Simulation summary

compound	symmetry	case	theory	result
RuPt2PdSi4	Pm	-	r2SCAN	N(E) within ~0.2 eV of EF 0.242 states/eV per atom
Rh₂Zn₃Pt₃	#21	-	PBEsol	N(E) within ~0.2 eV of EF 0.847 states/eV per atom; G_VRH 62.32 GPa; E_VRH 170.6 GPa; Hill-averaged Poisson ratio 0.369; vL (polycrystal) 4.533 km s⁻¹; S-wave velocity of the polycrystalline material 2.065 km s⁻¹
TiPdGe	P-6m2	-	LDA	N(E) within ~0.2 eV of EF 0.554 states/eV per atom; mean Fermi speed 3.377 10⁵ m/s; energy per atom referenced to the Pnma structure 68.73 meV per atom
Mg₂LaNi	#63	-	BEEF-vdW	N(E) within ~0.2 eV of EF 0.619 states/eV per atom
CoPd₅C₂	#5	-	HSE06	N(E) within ~0.2 eV of EF 0.334 states/eV per atom
TaW2BC	Pmc21	-	MN15-L	N(E) within ~0.2 eV of EF 0.453 states/eV per atom
VCu6In	P4/mmm	on the lattice of VPd6In	PBEsol	N(E) within ~0.2 eV of EF 0.643 states/eV per atom; spin polarisation of the electronic states near the Fermi level 21.42 %; maximum spin magnetic moment on a single atom 1.896 μB
Zr₆Ge₂N	#162	-	HSE06	N(E) within ~0.2 eV of EF 0.559 states/eV per atom
SnAu	#221	-	HSE12	N(E) within ~0.2 eV of EF 0.342 states/eV per atom; mean Fermi speed 15.68 10⁵ m/s; energy per atom referenced to the P63/mmc structure 191.7 meV per atom
LuNi₃Si₂	#191	biaxially strained by +1.5% in the (0001) plane, cell otherwise fixed	rev-vdW-DF2	N(E) within ~0.2 eV of EF 0.659 states/eV per atom
CoNi₄Al₅	#156	biaxially strained by -3.6% in the (0001) plane, cell otherwise fixed	PBEsol	N(E) within ~0.2 eV of EF 0.685 states/eV per atom; spin polarisation of the electronic states near the Fermi level -20.37 %; maximum spin magnetic moment on a single atom 0.980 μB; strain-induced change in total energy 36.25 meV per atom; average in-plane normal stress (+ tensile, − compressive) -13.98 GPa
Sn2VSSe5	P3m1	-	MS2	N(E) within ~0.2 eV of EF 0.311 states/eV per atom; spin polarisation of the electronic states near the Fermi level 65.21 %; maximum spin magnetic moment on a single atom 1.560 μB